{"compound": "rhombohedral Hg1 Mg1 S1 Se1", "space_group": "R3m", "method": "r2SCAN and r2SCAN+rVV10", "high-frequency dielectric constant": 6.60, "ε_0 − ε_∞": 5.76, "refractive index": 2.57, "double refraction": 0.195, "normal-incidence reflectivity from ε_∞": 0.193, "electronic dipole polarizability [Å³ per formula unit]": 16.0}
{"compound": "triclinic Al1 Ga1 Se2 Te2 Zn1", "space_group": "P1", "method": "r2SCAN and r2SCAN+rVV10", "high-frequency dielectric constant": 7.26, "ε_0 − ε_∞": 2.68, "refractive index": 2.69, "double refraction": 0.089, "normal-incidence reflectivity from ε_∞": 0.210, "electronic dipole polarizability [Å³ per formula unit]": 30.5}